First-principles data

Task: estimate the TASK result for tetragonal TlHBr₂ (space group #140).
Answer: average electron effective mass 0.40 m0

Task: estimate the HISS result for monoclinic RhCoNi₂Ag₂ (space group #8).
Answer: magnetic moment per atom 0.78 μB/atom

Q: What does PBEsol give for trigonal Fe₂Co₃Ga (space group #164)?
A: The magnetic moment per atom is 1.60 μB/atom.

Q: What does HSE06 give for monoclinic PbGe₅Se₈ (space group #12) (in the Sn₅PbSe₈ lattice)?
A: The computed bandgap is 0.00 eV.